## bixbyite yttrium(III) oxide, Va_O–Va_O complex, charge +1, spin 1/2, about C2 symmetry, nucleus: Y with 4 O at 2.23 to 2.24 Å, with the most spin
r2SCAN on HSE06 geometries results
remark: hardly checked against measurements for such a metal; the orbital term is left out, and may be large; the isotropic part lacks core polarization
isotropic ⁸⁹Y hyperfine coupling a: 16.4 MHz
axial ⁸⁹Y hyperfine coupling b (A∥ = a + 2b): -6.38 MHz